Computed values

At the r2SCAN level, BaSrMgIn (space group F-43m) shows a second-order elastic constant C11 of 31.6 GPa, a second-order elastic constant C12 of 19.0 GPa and a second-order elastic constant C44 of 24.3 GPa.
At the r2SCAN level, O4 Te1 Zn1 (space group C2/c) shows a calculated smallest direct gap including spin–orbit coupling (SOC) of 2.28 eV.